{"formula": "alpha-Al2O3", "case": "substitutional Cr impurity at the Al site (Cr_{Al}), charge 0, spin 3/2, about C3 symmetry, nucleus: Al with 6 O at 1.85 to 1.97 Å, 2.8 Å from the atom with the most spin, mean of 3 alike", "xc": "HSE06", "remark": "the isotropic part lacks core polarization", "a_iso(²⁷Al) [MHz]": 3.38, "axial part b of the aluminum-27 hyperfine interaction (A∥ = A_iso + 2b) [MHz]": 0.91}